Computed values

Re(0001) with 1.0×10¹⁴ Cl/cm² on its terrace, etch step *ReCl3 + *Cl → ReCl4(g) (the Re is an adatom, and takes Cl from the terrace), A = 1.05 nm² per surface cell by r2SCAN+rVV10 => qTS(Cl) of the reacting atom (Bader) -0.53 e
clean (111) surface of Ir, reaction Cl* + H* → HCl (ligand's removal by adsorbed hydrogen; following HCl → Cl* + H*), lateral cell area of 1.02 nm² by r2SCAN+rVV10 => Bader atomic charge Q(Cl) of the reacting atom in the transition-state structure -0.30 e, Bader atomic charge Q(H) of the reacting atom in the transition-state structure 0.31 e
W(110) with 3.5×10¹⁴ Cl/cm² on its terrace, etch step *WOCl3 + *Cl → WOCl4(g) (the W is an adatom, and takes Cl from the terrace), A = 1.13 nm² per surface cell by r2SCAN+rVV10 (remark: the saddle covers only part of the step; the saddle may be that of another motion) => qTS(Cl) of the reacting atom (Bader) -0.57 e
Rh(111) with 6.0×10¹⁴ Cl/cm² on its terrace, etch step *RhCl + *Cl → RhCl2(g) (the Rh is an adatom, and takes Cl from the terrace), A = 0.99 nm² per surface cell by r2SCAN+rVV10 (remark: other bonds change too; r2SCAN+rVV10's magnetism here may be an artefact) => qTS(Cl) of the reacting atom (Bader) -0.41 e